First-principles data

KNbO<sub>3</sub> in Pm, no. 6, Zn<sub>Nb</sub>, substitution level 1/8 by r2SCAN meta-GGA (remark: doubtful) -> total spin magnetic moment of the cell 3 μB, maximum site-projected spin moment 0.380 μB
Pd<sub>9</sub>AgZn<sub>2</sub> in P4/mmm, no. 123 by vdW-DF2 -> density of states within about 0.4 eV of the Fermi energy 0.855 states/eV per atom
Ba<sub>2</sub>InO<sub>4</sub> in I4/mmm, no. 139 by DFT-LDA -> K<sub>0</sub> 101 GPa
VGa<sub>2</sub>O<sub>4</sub> in Imma, no. 74, O<sub>i</sub><sup>0</sup>, simulation box of 28 atoms by PBEsol+DMFT -> highest long-lived on-site d-electron moment in the paramagnetic (PM) phase 2.897 μB, maximum instantaneous local moment of a d shell 2.987 μB
Ag<sub>2</sub>Sb<sub>2</sub>Se<sub>5</sub>S in Cm, no. 8 by DFT (PBEsol) -> heat of formation -0.1 eV per atom
Ag4TeS5 in I4/m by PET-OMat-S (machine-learned potential) -> G<sub>Hill</sub> 16.93 GPa, modulus of elasticity (Hill average) 46.28 GPa, C<sub>11</sub> 67.88 GPa, C<sub>12</sub> 40.43 GPa, C<sub>13</sub> 51.65 GPa, C<sub>33</sub> 130.7 GPa
HgTe in F-43m, no. 216, Fe<sub>Hg</sub>, substitution level 1/16 by r2SCAN50 (remark: doubtful) -> calculated widest gap in the density of states around E<sub>F</sub> 1.622 eV, calculated energy separation between the highest filled and lowest empty states 1.622 eV; vs experimental value: undoped HgTe (zincblende, F-43m): band gap = 0.0 eV (298 K, zero-gap, direct)
Pt<sub>3</sub>Zn<sub>2</sub> in P4/mmm, no. 123, (110) surface, 4.0-Å-thick slab by r2SCAN meta-GGA -> electron work function 5.2 eV
Pt<sub>3</sub>Sn<sub>4</sub> in R-3m, no. 166, Pb<sub>Sn</sub> (7-fold site), 25% Pb doping by optB88-vdW -> density of states within about 0.4 eV of the Fermi energy 0.358 states/eV per atom
Zr2ZnGa3 in R-3m by DFT (PBEsol) -> density of states within about 0.4 eV of the Fermi energy 0.468 states/eV per atom
VIr<sub>8</sub> in I4/mmm, no. 139, neutral antisite vanadium on the iridium sublattice (next to 11 Ir and 1 V), simulation box of 27 atoms by r2SCAN+SOC -> density of states within about 0.4 eV of the Fermi energy 0.875 states/eV per atom
Mn<sub>5</sub>Ge, (100) surface slab, approx. thickness 7 Å, Cu instead of the outermost Mn by HSE12s -> density of states within about 0.2 eV of the Fermi energy 0.330 states/eV per atom, spin polarization ratio near the Fermi energy -20.77 %, maximum site-projected spin moment 4.452 μB